Simulation summary

Compound  Symmetry  Case  Method  Result  experiment
Sr7LaHf2V6O24  R-3m  -  PBEsol  volume per atom 11.8 Å³ per atom  -
Cu₄ScY₃Ge₂Si₂  #36  -  r2SCAN+rVV10  formation energy per atom -0.73 eV/atom  -
zinc-blende CdTe  F-43m  -  r2SCAN+rVV10  crystallographic density Dx 5.75 g/cm^3; energy above the convex hull of competing phases -287 meV/atom; cohesive energy per atom 2.43 eV/atom  density 5.86 g/cm³ (300 K), cohesive energy 2.2 eV per atom
P₈O₁₇  #11  -  r2SCAN+rVV10  calculated band gap 4.93 eV  -
InGeO  P21/m  -  r2SCAN  volume per atom 20.0 Å³ per atom  -
WNa₆O₆  #148  -  r2SCAN  B0 51 GPa  -
GaRuMn₃V₃  #166  (101̄0) face  r2SCAN  surface energy per unit area 2.23 J/m^2  -
Hf₃Y₃N₇  #63  -  r2SCAN+rVV10  volume per atom 13.1 Å³ per atom  -
GeB₂Se₅  #59  -  r2SCAN+rVV10  formation energy per atom -0.19 eV/atom  -
La2CuAlO6  R32  -  r2SCAN+U  crystallographic density Dx 6.85 g/cm^3; energy above the convex hull of competing phases 27 meV/atom  -
MnHfSi  #62  -  r2SCAN  net spin moment 0.00 μB per atom  -
Co2CuGe3  P63/mcm  -  r2SCAN  volume per atom 14.0 Å³ per atom  -
In₂FeMnO₆  #62  -  r2SCAN+U+rVV10  B0 190 GPa  -
Ba3MoS6  P1  -  r2SCAN  calculated smallest direct gap 1.15 eV  -
Sb₄Se₃  #166  (101̄7) face  r2SCAN+rVV10  surface energy per unit area 0.47 J/m^2  -
MgSiO3  Fmmm  -  a fit to the RPA's screening (on r2SCAN's bands)  inverse screening length 1.30 Å⁻¹  -